formula & symmetry & method & result & expt. \\
\hline
Hf$_4$Ni$_7$Sn$_6$ & Im-3m, cubic & PBE & calculated density 10.45 g/cm³; formation energy with respect to competing phases 206 meV per atom; cohesive energy E$_c$ 4.89 eV atom⁻¹; electronic density of states at the Fermi level N(E$_F$) 1.06 per eV per atom & - \\
Rb$_3$AuSn$_4$ & Pmmn, orthorhombic & PBE & calculated density 4.70 g/cm³; formation energy with respect to competing phases -64 meV per atom; cohesive energy E$_c$ 2.60 eV atom⁻¹ & - \\
Tl2Hg3Se4 & C2/c & r²SCAN & calculated density 8.26 g/cm³; formation energy with respect to competing phases -17 meV per atom; cohesive energy E$_c$ 2.08 eV atom⁻¹ & - \\
Na$_2$Li$_3$AuS$_3$ & Aem2, orthorhombic & r²SCAN & calculated density 3.65 g/cm³; formation energy with respect to competing phases 38 meV per atom; cohesive energy E$_c$ 3.33 eV atom⁻¹ & - \\
ScSeCl & Pmmn, orthorhombic & r²SCAN+rVV10 & calculated density 3.58 g/cm³; formation energy with respect to competing phases 13 meV per atom; cohesive energy E$_c$ 4.94 eV atom⁻¹ & - \\
K2NiBr3Cl & Immm & r²SCAN+rVV10 & calculated density 3.52 g/cm³; formation energy with respect to competing phases 20 meV per atom; cohesive energy E$_c$ 3.29 eV atom⁻¹ & - \\
TiBe$_2$Zn & R-3m, rhombohedral & PBEsol & calculated density 4.75 g/cm³; electronic density of states at the Fermi level N(E$_F$) 0.56 per eV per atom & - \\
Re2Os5B4 & R-3m & r²SCAN & calculated density 18.05 g/cm³; formation energy with respect to competing phases 88 meV per atom; cohesive energy E$_c$ 7.48 eV atom⁻¹; electronic density of states at the Fermi level N(E$_F$) 0.38 per eV per atom & - \\
Cs$_5$GdS$_4$ & I222, orthorhombic & PBE & calculated density 3.42 g/cm³; formation energy with respect to competing phases 58 meV per atom; cohesive energy E$_c$ 3.25 eV atom⁻¹ & - \\
RbMo₃Se₃ & No. 176 & r²SCAN & calculated density 5.86 g/cm³; formation energy with respect to competing phases -83 meV per atom & - \\
V$_5$P$_3$N & P6$_3$/mcm, hexagonal & r²SCAN & calculated density 5.84 g/cm³; formation energy with respect to competing phases 93 meV per atom; cohesive energy E$_c$ 5.19 eV atom⁻¹; electronic density of states at the Fermi level N(E$_F$) 0.59 per eV per atom & - \\
TiMn$_4$Cu$_2$Sn & Amm2, orthorhombic & r²SCAN+rVV10 & calculated density 7.19 g/cm³; cohesive energy E$_c$ 3.87 eV atom⁻¹; electronic density of states at the Fermi level N(E$_F$) 0.54 per eV per atom & - \\
ZnSO$_4$ & I-4, tetragonal & PBE & calculated density 2.80 g/cm³; cohesive energy E$_c$ 4.19 eV atom⁻¹ & ZnSO4 (Pnma): cohesive energy 2389 kJ/mol (atomisation enthalpy at 298 K); ZnSO4 (zinkosite, Pnma): density 3.883 g/cm³ (298 K) \\
Ni2BeGaGe & P3m1 & PBEsol & calculated density 7.32 g/cm³; electronic density of states at the Fermi level N(E$_F$) 0.26 per eV per atom & - \\
Mn4F15 & P1 & r²SCAN+U & calculated density 3.55 g/cm³; formation energy with respect to competing phases 43 meV per atom & - \\
RbCoBr$_3$ & Pm-3m, cubic & r²SCAN+U & calculated density 4.46 g/cm³; formation energy with respect to competing phases 60 meV per atom & - \\